The (010) surface of BaCaHgBi2 [Cmc21] (9.3 Å film) was studied in vdW-DF-cx (remark: doubtful: the gap is so narrow that the bands may be crossed or inverted), where its calculated Eg^dir equals 0.029 eV. Within HSE06, the ZnHg2Se3(11-20) surface [P3m1, #156] (6.3 Å thick film) is found to have a calculated Eg^dir of 1.798 eV.